Calculated properties

| crystal | space group | case | theory | calculated E_gap [eV] | experiment |
|---|---|---|---|---|---|
| CsVCl6 | F-43m | - | HSE06 | 2.16 | - |
| B2 ScPt | Pm-3m | (110) surface, 13.8 Å film | rev-vdW-DF2 | 0.00 | bulk ScPt (CsCl type, Pm-3m): band gap 0 eV (a metal, no gap) |
| cubic lithium sulfide | - | (1 1 0)-oriented surface, d_slab = 8.0 Å | PBEsol | 3.57 | - |
| AuInSn | F-43m | (110) surface, 11.7 Å film | LDA | 0.00 | - |
| LaAuSi | P-6m2 | (11-20) surface, 10.8 Å film | r2SCAN | 0.00 | - |
| Ca₂GePt₂ | Fdd2 | - | HSE06 | 0.00 | - |
| GeInPd₄Pt | P4/mmm | - | r2SCAN | 0.00 | - |
| TlCO₂H | - | (001)-oriented film, thickness of about 9 Å, with substitution of the outermost O by Se | HISS | 3.09 | - |